Computed values

Crystal; Space group; System; Theory; Remark; Result
C4H6ClLiN2; Pca21, No. 29; electrons in the conduction band; r2SCAN+SOC; The electrons are so heavy that they may hop rather than move in bands, which the calculation assumes; "Seebeck coefficient at 900 K and a carrier concentration of 1e+18 cm⁻³ -782 μV/K; Seebeck coefficient at 900 K and a carrier concentration of 1e+19 cm⁻³ -584 μV/K; Seebeck coefficient at 900 K and a carrier concentration of 1e+20 cm⁻³ -386 μV/K; Seebeck coefficient at 900 K and a carrier concentration of 1e+21 cm⁻³ -193 μV/K"
ζ-Fe2N-type tungsten semicarbide; -; -; PBEsol+SOC; -; energy below which phonons contribute half of the electrical resistivity at 77 K 14 meV
Cs3B6H12S4Br; P63mc; -; r2SCAN; -; "square root of the per-axis mean-square displacement (MSD) of Cs at 298 K 0.175 Å; square root of the per-axis mean-square displacement (MSD) of B at 298 K 0.153 Å; square root of the per-axis mean-square displacement (MSD) of H at 298 K 0.215 Å; square root of the per-axis mean-square displacement (MSD) of S at 298 K 0.147 Å; square root of the per-axis mean-square displacement (MSD) of Br at 298 K 0.170 Å"
HfTi2Sb; Cmcm, No. 63; -; r2SCAN; -; theoretical band gap E_g 0.0 eV